Task: estimate the r²SCAN on r²SCAN+rVV10 geometries result for a surface Ti atom (bonded to 2 H and 8 Si, and to B of the adsorbate; level with the adsorbate-free surface's top heavy atom) beside intact adsorbed B2H6 on bare TiSi2 (001) substrate (C54 phase) (at a coverage of 0.64/nm²) (remark: the thin slab distorts; the surface is metastable, as it has a lower form; at best metastable, as a reacted form is lower).
Answer: ground-state Bader charge of Ti 1.25 e and Bader charge on core-ionised Ti, counting the hole's positive charge 0.84 e

Q: What does r²SCAN on r²SCAN+rVV10 geometries give for a surface Ti atom (bonded to 5 N, and to Si of the adsorbate; 0.1 Å below the adsorbate-free surface's top heavy atom) beside reacted Si(nPr)Cl3 (split into C3H7Cl2Si (on Ti) and Cl (on Ti)) on bare TiN(100) (coverage 0.86 per nm²) (remark: other products may be lower)?
A: The ground-state Bader charge of Ti is 1.80 e and the Bader charge on core-ionised Ti, counting the hole's positive charge is 1.41 e.